Compound	Symmetry	System	Method	Remark	Mean atomic volume [Å³/atom]
CoRu₅Nb₂Ta₂	Cm	Cm ordering, 60% unlike pairs	GGA-PBEsol	doubtful: it relaxed to a cell whose proportions differ from the given one's by over 8%	14.8